Compound, Space group, Case, Theory, Remark, Highest Γ-point phonon frequency [cm-1]
SbAlB2P4, "Pm, no. 6", on the lattice of GaAlB2P4, GGA-PBEsol, without LO-TO splitting, 713